[r2SCAN] Ag2 Ca8 Pd3 (space group Cmmm): ΔEf = -0.4 eV per atom
[r2SCAN] Ag1 Ho1 S2 (space group P43212) (remark: 4f levels left out): energy above the hull (EAH) = 0.0 meV atom⁻¹, density ρ = 6.26 g/cm3